r2SCAN + Landauer transport gives interstitial O at the asymmetric 35.4° grain boundary (1 -4 1)/(-11 -4 5) (Σ27) in fcc Rh (site ranked 132 of 146 from the most stable by a learned potential, 1.09 solute atoms per nm²) (remark: this method missed its lab check on pure metals' clean boundaries) a specific resistance added to the clean boundary's of 0.049 fΩ m², a specific resistance of 0.494 fΩ m², a mean electron reflection probability (incident from the (1 -4 1) grain) of 53.9 %, a mean electron reflection probability (incident from the (-11 -4 5) grain) of 53.6 % and a Landauer conductance per area of 1.089 ×10¹⁵ S/m².
LAK + Landauer transport gives the asymmetric 52.2° Σ75 (3 -4 0)/(2 -11 10) grain boundary of CsCl-type NiAl with interstitial oxygen (141 sites prescreened with a machine-learned potential, this one at rank 128 from the most stable, 0.81 solute atoms per square nanometre) (remark: the same calculation in r2SCAN missed its lab check on pure metals' clean boundaries; may depend on the cell's size; may not be converged) a specific resistance added to the clean boundary's of 0.13 fΩ m², a specific resistance of 0.908 fΩ m², a mean electron reflection probability (incident from the (3 -4 0) grain) of 48.0 %, a mean electron reflection probability (incident from the (2 -11 10) grain) of 48.6 % and a Landauer conductance per area of 0.5322 ×10¹⁵ S/m².
PBEsol + Landauer transport gives carbon as an interstitial impurity at the asymmetric 35.4° Σ27 boundary (1 -4 1)∥(-11 -4 5) of bcc molybdenum (67 sites prescreened with a machine-learned potential, this one at rank 1 from the most stable, 0.79 solute atoms per square nanometre) (remark: the same calculation in r2SCAN missed its lab check on pure metals' clean boundaries; the solute changed the boundary's structure) a specific resistance added to the clean boundary's of 0.026 fΩ m², a specific resistance of 0.934 fΩ m², a mean electron reflection probability (incident from the (1 -4 1) grain) of 54.4 %, a mean electron reflection probability (incident from the (-11 -4 5) grain) of 53.7 % and a Landauer conductance per area of 0.5786 ×10¹⁵ S/m².
PBEsol + Landauer transport predicts that Mg at the (10-11)[1-210] symmetric tilt grain boundary in hcp Ru (substituting for Ru, 7.6 solute atoms per nm²) (remark: the same calculation in r2SCAN missed its lab check on pure metals' clean boundaries; may not be converged) has a specific resistance added to the clean boundary's of 0.755 fΩ m², a specific resistance of 1.04 fΩ m², a mean electron reflection probability of 62.7 % and a Landauer conductance per area of 0.6035 ×10¹⁵ S/m².
PBEsol + Landauer transport gives the θ-CuAl2 (101)[010] symmetric tilt grain boundary with Co replacing Cu (1.08 solutes per nm² of boundary) (remark: the same calculation in r2SCAN missed its lab check on pure metals' clean boundaries; a lower structure of the clean boundary exists; may not be converged) a specific resistance added to the clean boundary's of 0.045 fΩ m², a specific resistance of 0.682 fΩ m², a mean electron reflection probability of 40.8 % and a Landauer conductance per area of 0.5986 ×10¹⁵ S/m².
LAK + Landauer transport gives Si at the Σ5 (310)[001] symmetric tilt grain boundary in fcc Cu (substituting for Cu, 1.24 solute atoms per nm²) (remark: the same calculation in r2SCAN missed its lab check on pure metals' clean boundaries; may not be converged) a specific resistance added to the clean boundary's of 0.043 fΩ m², a specific resistance of 0.200 fΩ m², a mean electron reflection probability of 18.6 % and a Landauer conductance per area of 0.9300 ×10¹⁵ S/m².
r2SCAN + Landauer transport predicts that the S-decorated Σ9 (221)[1-10] symmetric tilt grain boundary in fcc Ir (taking the place of iridium atoms, 2.25 solute atoms per square nanometre) (remark: this method missed its lab check on pure metals' clean boundaries; may not be converged) has a specific resistance added to the clean boundary's of 0.066 fΩ m², a specific resistance of 0.701 fΩ m², a mean electron reflection probability of 57.9 % and a Landauer conductance per area of 0.8259 ×10¹⁵ S/m².
LAK + Landauer transport gives aluminum incorporated on the ruthenium sublattice at the 35.4° asymmetric Σ27 boundary joining the (1 -4 1) and (-11 -4 5) faces of two CsCl-type RuAl grains (3.53 antisite defects per nm², lowest-energy structure found) (remark: the same calculation in r2SCAN missed its lab check on pure metals' clean boundaries; includes any change in the boundary's own structure) a specific resistance added to the clean boundary's of 0.131 fΩ m².
r2SCAN + Landauer transport predicts that Al on the Ni site at the (011) twin boundary in MnP-type NiSi (3.01 solutes per nm² of boundary) (remark: this method missed its lab check on pure metals' clean boundaries; may not be converged) has a specific resistance added to the clean boundary's of 0.070 fΩ m², a specific resistance of 1.91 fΩ m², a mean electron reflection probability of 51.8 % and a Landauer conductance per area of 0.2716 ×10¹⁵ S/m².
PBEsol + Landauer transport gives P substituting for Al at the Σ5 (210)[001] symmetric tilt grain boundary in L12 Al3Sc (0.89 solute atoms per nm²) (remark: the same calculation in r2SCAN missed its lab check on pure metals' clean boundaries; may not be converged) a specific resistance added to the clean boundary's of 0.16 fΩ m², a specific resistance of 1.64 fΩ m², a mean electron reflection probability of 48.7 % and a Landauer conductance per area of 0.2972 ×10¹⁵ S/m².
PBEsol + Landauer transport predicts that the C11b MoSi2 (112)[1-10] symmetric tilt GB with W on Mo sites (1.22 solutes per nm² of boundary) (remark: the same calculation in r2SCAN missed its lab check on pure metals' clean boundaries; the solute hardly binds there; the solute's site lies off the boundary plane; may not be converged; sensitive to the cell, as the crystal has few channels) has a specific resistance added to the clean boundary's of -0.1 fΩ m², a specific resistance of 13.6 fΩ m², a mean electron reflection probability of 66.2 % and a Landauer conductance per area of 0.04876 ×10¹⁵ S/m².
PBEsol + Landauer transport predicts that S substituting for Si at the Σ3 (112)[1-10] symmetric tilt grain boundary in fluorite CoSi2 (2.89 solutes per nm² of boundary) (remark: the same calculation in r2SCAN missed its lab check on pure metals' clean boundaries; the solute changed the boundary's structure; may not be converged) has a specific resistance added to the clean boundary's of -0.29 fΩ m², a specific resistance of 1.32 fΩ m², a mean electron reflection probability of 51.9 % and a Landauer conductance per area of 0.3938 ×10¹⁵ S/m².